Calculated properties

According to r²SCAN+U, FeOF in P2₁/c, #14 has a theoretical density of 4.58 g/cm³ and an E_compound − E_competing phases of 14 meV per atom. In the lab, FeOF (rutile, P42/mnm) shows a density of 4.53 g/cm³ (directly observed density).
According to r2SCAN, Cs₂HgF₄ in I4/mmm, #139 has a theoretical density of 5.75 g/cm³, an E_compound − E_competing phases of -20 meV per atom and a cohesive energy of 3.17 eV/atom.
According to r²SCAN+rVV10, B₂O₃ in P6₃/m, #176 has a theoretical density of 2.10 g/cm³, an E_compound − E_competing phases of 48 meV per atom and a cohesive energy of 6.76 eV/atom. In experiments on B2O3 (amorphous), the density is 1.844 g/cm³ (291 to 298 K). In experiments on B2O3 (phase not stated), the cohesive energy is 3145.7 kJ/mol (298.15 K, enthalpy of atomisation at 298 K).
At the r2SCAN level, K₃BP₂ in C2/c, #15 shows a theoretical density of 1.73 g/cm³, an E_compound − E_competing phases of 20 meV per atom and a cohesive energy of 3.12 eV/atom. Measurements on K3BP2 (monoclinic) find a density of 1.802 g/cm³ (single crystal, X-ray density).
According to PBE, Y3InN in Pm-3m has a theoretical density of 5.86 g/cm³, an E_compound − E_competing phases of -109 meV per atom, a cohesive energy of 5.06 eV/atom and a DOS at the Fermi level of 0.41 per eV per atom.
According to r2SCAN, V₃WMn₈Al₂Si₂ in P4/mmm, #123 has a theoretical density of 6.76 g/cm³, a cohesive energy of 4.30 eV/atom and a DOS at the Fermi level of 0.332 per eV per atom.
At the r2SCAN level, RbMnBr₃ in P6₃/mmc, #194 shows a theoretical density of 4.01 g/cm³, an E_compound − E_competing phases of -17 meV per atom and a cohesive energy of 3.17 eV/atom. As measured, it has a density of 3.98 g/cm³ (CsNiCl3 type, 298 K, pycnometry).
According to r²SCAN+rVV10, YFeO₃ in P6₃/mmc, #194 has a theoretical density of 5.15 g/cm³, an E_compound − E_competing phases of 54 meV per atom and a cohesive energy of 6.38 eV/atom. In experiments on YFeO3 (perovskite, Pnma), the density is 5.667 g/cm³ (from unit-cell volume).
At the r2SCAN level, TlAgSe in P4/nmm, #129 shows a theoretical density of 8.37 g/cm³, an E_compound − E_competing phases of -11 meV per atom and a cohesive energy of 2.81 eV/atom. In experiments on TlAgSe (TiNiSi type, Pnma), the density is 8.93 g/cm³ (X-ray diffraction).
At the r2SCAN level, HfSiS in Pnma, #62 shows a theoretical density of 7.68 g/cm³, an E_compound − E_competing phases of 261 meV per atom, a cohesive energy of 5.66 eV/atom and a DOS at the Fermi level of 0.13 per eV per atom.
At the r2SCAN level, C15 YFe₂ shows a theoretical density of 6.68 g/cm³, a cohesive energy of 4.44 eV/atom and a DOS at the Fermi level of 1.136 per eV per atom.
At the r2SCAN level, BeB₂ in F-43m, #216 shows a theoretical density of 2.55 g/cm³, an E_compound − E_competing phases of 97 meV per atom and a cohesive energy of 5.40 eV/atom. Measurements on BeB2 (phase not stated) find a density of 2.42 g/cm³ (pycnometry).
According to r²SCAN+D4, SiPH₆I in R3m, #160 has a theoretical density of 1.93 g/cm³.
According to r²SCAN+rVV10, RbFe₂P₂ in I4/mmm, #139 has a theoretical density of 4.26 g/cm³, an E_compound − E_competing phases of -35 meV per atom, a cohesive energy of 4.03 eV/atom and a DOS at the Fermi level of 0.41 per eV per atom.
According to r2SCAN, RuSbO4 in I41md has a theoretical density of 7.04 g/cm³ and a cohesive energy of 4.72 eV/atom.
At the PBE level, RbCaU₂S₄ in R-3m, #166 shows a theoretical density of 6.16 g/cm³, an E_compound − E_competing phases of 84 meV per atom, a cohesive energy of 4.93 eV/atom and a DOS at the Fermi level of 1.25 per eV per atom.
At the r2SCAN level, MoCrNi2P4 in P-6m2 shows a theoretical density of 6.23 g/cm³, an E_compound − E_competing phases of 49 meV per atom, a cohesive energy of 4.52 eV/atom and a DOS at the Fermi level of 0.33 per eV per atom.
At the PBE level, CaTiH₃ in Pm-3m, #221 shows a theoretical density of 2.74 g/cm³, an E_compound − E_competing phases of 121 meV per atom and a cohesive energy of 3.17 eV/atom.
At the r2SCAN level, CaFe₂S₄ in Cccm, #66 shows a theoretical density of 3.11 g/cm³, an E_compound − E_competing phases of 29 meV per atom and a cohesive energy of 4.38 eV/atom.
According to PBE, NaNdTe₂ in Fd-3m, #227 has a theoretical density of 5.19 g/cm³ and an E_compound − E_competing phases of -65 meV per atom.
At the r2SCAN level, AgP₄Br in P-1, #2 shows a theoretical density of 3.75 g/cm³ and a cohesive energy of 3.10 eV/atom.
At the r2SCAN level, Ti₅Ge₃C in P6₃/mcm, #193 shows a theoretical density of 6.01 g/cm³, an E_compound − E_competing phases of -7 meV per atom, a cohesive energy of 5.58 eV/atom and a DOS at the Fermi level of 0.63 per eV per atom.
At the r²SCAN+U+rVV10 level, Cs₃MnCl₅ in I4/mcm, #140 shows a theoretical density of 3.44 g/cm³ and an E_compound − E_competing phases of 18 meV per atom. Measurements on Cs3MnCl5 (I4/mcm) find a density of 3.35 g/cm³ (Cs3CoCl5 type, directly measured).
At the PBE level, Cs₂ZrTe₃ in C2/m, #12 shows a theoretical density of 3.96 g/cm³, an E_compound − E_competing phases of 44 meV per atom and a cohesive energy of 3.51 eV/atom.
At the PBE level, NaUN₂ in I4₁/amd, #141 shows a theoretical density of 8.21 g/cm³ and a cohesive energy of 5.45 eV/atom.
According to r²SCAN+D4, Bi₂O₃ in Pnma, #62 has a theoretical density of 9.16 g/cm³ and an E_compound − E_competing phases of 45 meV per atom. As measured, Bi2O3 (monoclinic, P21/c) has a density of 9200 kg/m³.
At the PBE level, CaYAu2 in Fm-3m shows a theoretical density of 9.24 g/cm³, an E_compound − E_competing phases of 32 meV per atom, a cohesive energy of 3.87 eV/atom and a DOS at the Fermi level of 0.72 per eV per atom.
According to r²SCAN+U, Cu₄VCl₇ in F-43m, #216 has a theoretical density of 3.29 g/cm³, an E_compound − E_competing phases of 36 meV per atom and a DOS at the Fermi level of 0.81 per eV per atom.
At the r²SCAN+rVV10 level, CaNi3O6 in Cmcm shows a theoretical density of 4.61 g/cm³, an E_compound − E_competing phases of -5 meV per atom and a cohesive energy of 4.95 eV/atom.
According to r2SCAN, La₂Mg₁₇ in R-3m, #166 has a theoretical density of 2.44 g/cm³, an E_compound − E_competing phases of -7 meV per atom, a cohesive energy of 2.04 eV/atom and a DOS at the Fermi level of 0.41 per eV per atom.
According to PBEsol, YScCuZn in P4/nmm, #129 has a theoretical density of 5.73 g/cm³ and a DOS at the Fermi level of 0.90 per eV per atom.
At the r²SCAN+rVV10 level, NaMgSb in P4/nmm, #129 shows a theoretical density of 3.46 g/cm³, an E_compound − E_competing phases of -121 meV per atom and a cohesive energy of 2.56 eV/atom.